When a free-standing 2D crystal of NbSeTe (bilayer, one layer rotated by 180°, Se directly above Te) is calculated with PBE+D3(BJ) (remark: doubtful), the work function is 5.00 eV.

We ran PBEsol on Mg2SeSO2 (R3m) (2 + 2 superlattice) and found that its volume is 15.3 Å³/atom.

When ordered TaTiSi<sub>1.5</sub>Ge<sub>0.5</sub> (Pmm2, #25) (m/n superlattice, m = 2, n = 2) is calculated with MS2, the density of states within about 0.4 eV of the Fermi level is 0.463 states/eV per atom.

When ordered PbHf<sub>0.5</sub>Zr<sub>0.5</sub>O<sub>3</sub> (P4mm, #99) (m/n superlattice, m = 1, n = 1) is calculated with WC (remark: doubtful: it includes the strain energy of another functional's geometry), the energy of formation is -2.72 eV/atom.